Experimentally, BaCO3 (Pnma) has a density of 4.3 g/cm³ (synthetic). Within GGA-PBE, barium carbonate (BaCO₃) (space group R3m) is found to have a ρ of 4.19 g cm⁻³, an energy above the lowest-energy combination of other phases of 22 meV atom⁻¹ and a cohesive energy per atom of 6.09 eV per atom.

Within r²SCAN, potassium gadolinium ruthenium phosphide (KGdRu₄P₄) (space group P4/mmm) is found to have a ΔE_f of -0.93 eV per atom.

Within r²SCAN, sodium bismuth sulfide (NaBiS₂) (space group C2) is found to have an optical dielectric constant calculated with r2SCAN of 11.14.

Within r²SCAN+rVV10, CrTaF7 (space group Imma) is found to have a ΔE_f of -3.21 eV per atom.

Within GGA-PBE, sodium gadolinium fluoride (NaGd₂F₇) (space group P-1) is found to have a ρ of 5.74 g cm⁻³, an energy above the lowest-energy combination of other phases of 34 meV atom⁻¹ and a cohesive energy per atom of 5.42 eV per atom.

Within r²SCAN, Na3FeP2 (space group Ibam) is found to have a ρ of 2.44 g cm⁻³ and a cohesive energy per atom of 2.91 eV per atom.

intermetallic TaW₂ (space group I4/mmm) was studied in GGA-PBE, where its ΔE_f equals -0.11 eV per atom.

Within r²SCAN+rVV10, tantalum nickel telluride (TaNi₂Te₃) (space group P2₁/m) is found to have a calculated band gap of 0.00 eV.